1. TaV2MoS6 (R3), at 5 GPa: PBEsol+SOC density of states within about 0.2 eV of the Fermi level 0.730 states/eV per atom
2. B1 SrO: AFQMC cohesive energy 5.224 eV/atom; vs experimental value: cohesive energy 240 kcal/mol
3. Al2GaB2Sb5 (R3m): PET-OMat-S (machine-learned potential) shear modulus (Hill average) 33.41 GPa, Young's modulus (Hill average) 84.12 GPa, elastic constant C11 100.9 GPa, elastic constant C12 31.95 GPa, elastic constant C13 33.21 GPa, elastic constant C33 128.1 GPa
4. Hf2CSb (P6_3/mmc): SevenNet-l3i5 (machine-learned potential) (remark: doubtful: it relaxed to a cell whose proportions differ from the given one's by over 8%) volume 18 Å³/atom